Simulation summary

Q: What does r2SCAN shifted to the HSE06 gap with spin–orbit coupling give for K2PbI4 (Cmmm, orthorhombic)?
A: The direct-transition absorption onset at α = 1 × 10⁴ cm⁻¹ is 3.18 eV, the calculated onset–gap separation (E_onset − E_gap) is 0.18 eV, the direct-transition absorption onset at α = 10 × 10⁴ cm⁻¹ is 3.20 eV, the α_direct at λ = 589 nm is 0.00 per μm and the ideal PCE at 0.5 μm absorber thickness (direct transitions only) is 2.7 %.